DFT results

rhodium vanadate (space group Cmmm, #65) was studied in DFT-r2SCAN, where its average Bader volume per Rh atom equals 10.7 Å³, its average Bader volume per V atom equals 6.6 Å³ and its average Bader volume per O atom equals 10.7 Å³.

Within r²SCAN+rVV10, C8H8N2S2 (space group P2_1/c, #14) is found to have an average Bader volume per C atom of 10.1 Å³, an average Bader volume per H atom of 4.5 Å³, an average Bader volume per N atom of 16.7 Å³ and an average Bader volume per S atom of 30.6 Å³.

Within DFT-r2SCAN, TcRb2Cl2F4 (space group C2/m, #12) is found to have an average Bader volume per Rb atom of 26.3 Å³, an average Bader volume per Tc atom of 11.2 Å³, an average Bader volume per Cl atom of 30.6 Å³ and an average Bader volume per F atom of 16.4 Å³.

RbGeF5 (space group P4/mmm, #123) was studied in DFT-r2SCAN, where its average Bader volume per Rb atom equals 25.7 Å³, its average Bader volume per Ge atom equals 5.5 Å³ and its average Bader volume per F atom equals 15.6 Å³.

Within DFT-r2SCAN, RuFeY2Si2 (space group P-4m2, #115) is found to have an average Bader volume per Y atom of 17.1 Å³, an average Bader volume per Fe atom of 12.8 Å³, an average Bader volume per Ru atom of 19.1 Å³ and an average Bader volume per Si atom of 22.6 Å³.

TlRb3O3 (space group P2_1/c, #14) was studied in DFT-r2SCAN, where its average Bader volume per Rb atom equals 27.1 Å³, its average Bader volume per Tl atom equals 21.3 Å³ and its average Bader volume per O atom equals 19.3 Å³.

Cr4Mn3AcO12 (space group Im-3, #204) was studied in r²SCAN+U, where its average Bader volume per Mn atom equals 8.9 Å³, its average Bader volume per Cr atom equals 7.5 Å³, its average Bader volume per Ac atom equals 17.6 Å³ and its average Bader volume per O atom equals 11.0 Å³.

Within r²SCAN+U, AcVO3 (space group Imma) is found to have an average Bader volume per Ac atom of 19.9 Å³, an average Bader volume per V atom of 7.5 Å³ and an average Bader volume per O atom of 11.9 Å³.